DFT results

Compound	Symmetry	Case	Method	Remark	Result
Sn₄Pd	Ccce	-0.75% biaxial strain in the (100) plane	r2SCAN+rVV10	doubtful	electronic DOS in a window of about ±0.2 eV centered on the Fermi energy 0.323 states/eV per atom
BiScO₂Te	I4mm	-3% biaxial strain in the (110) plane, other dimensions held	PET-OMAD-S (machine-learned potential)	-	strain energy 22.11 meV/atom; average in-plane stress (tensile positive) -7.101 GPa